Calculations on In3VNi2Se6 (indium vanadium nickel selenide) (space group P-62m) with MACE-MPA-0 (machine-learned potential) yield a compression modulus of 43 GPa.
Calculations on TaVMoCu intermetallic (space group F-43m) with PET-OMat-S (machine-learned potential) yield a compression modulus of 174 GPa.
With MACE-MPA-0 (machine-learned potential), we obtain for MgLu2SiO6 (space group R-3) a compression modulus of 111 GPa.
With SevenNet-0 (machine-learned potential), we obtain for Nb3CN2 (space group Ima2) a compression modulus of 246 GPa.
Calculations on ScGa2Cu3O6 (space group C2/m) with PET-MAD-S 1.6 (machine-learned potential) yield a compression modulus of 159 GPa.
With PET-OMat-S (machine-learned potential), we obtain for Ti3FeRh2 intermetallic (space group P4/mmm) a compression modulus of 180 GPa.
With Stillinger-Weber (force field), we obtain for Cd4Hg2Se2TeS3 (space group C2) a compression modulus of 56 GPa.
Calculations on CaCu2AgZn2 intermetallic (space group P-3m1) with SevenNet-l3i5 (machine-learned potential) yield a compression modulus of 69 GPa.
With PBEsol, we obtain for Mo6AlGe (molybdenum aluminum germanide) (space group Pm-3) a compression modulus of 249 GPa.
Calculations on SrAu2In5 intermetallic (space group C2/m) with r2SCAN yield a compression modulus of 57 GPa.
Calculations on LiAgGa2S4 (lithium silver gallium sulfide) (space group I-4) with MACE-MPA-0 (machine-learned potential) yield a compression modulus of 50 GPa.
Calculations on Lu2Al2GaN5 (lutetium aluminum gallium nitride) (space group R-3m) with SevenNet-l3i5 (machine-learned potential) yield a compression modulus of 210 GPa.
With MACE-MPA-0 (machine-learned potential), we obtain for ZrFe4Au intermetallic (space group F-43m) a compression modulus of 176 GPa.
With PET-OMat-S (machine-learned potential), we obtain for Zr6AgP2 (zirconium silver phosphide) (space group P-62m) a compression modulus of 123 GPa.
With PBEsol, we obtain for Sr2Y2O5 (space group C2/m) a compression modulus of 116 GPa.
Calculations on CdAgRhH6 (cadmium silver rhodium hydride) (space group F-43m) with PBEsol yield a compression modulus of 83 GPa.